DFT results

Within B3LYP-D4/C-PCM with 12 explicit outer waters, [Y(C₆H₅O₇)(H₂O)₅](aq) (dodecahedral, singlet, ligand bound by 1 alcohol OH and 2 carboxyl O, protonated at coordinated alcohol O; ligand, in any protonation state: citrate) is found to have an average Y–O(carboxyl) bond length of 2.312 Å, a mean bond length from Y to the ligand's alcohol OH of 2.532 Å, a ⟨r(Y–OH2)⟩ of 2.410 Å, a hydrogen-bond number N_HB (donor: solute, acceptor: outer waters) of 9 and a total number of HBs accepted from the outer solvating waters of 7.